Simulation summary

- Sr<sub>3</sub>In<sub>2</sub>P<sub>4</sub> in Pnnm, temperature: 600, bands: hse06, carriers: electrons, doping: 19: r2SCAN's bands fitted to HSE06's (with spin-orbit coupling) input bandgap (HSE06+SOC) 1.33 eV
- Th2CuC2 in I4/mmm: r2SCAN meta-GGA theoretical band gap 0.00 eV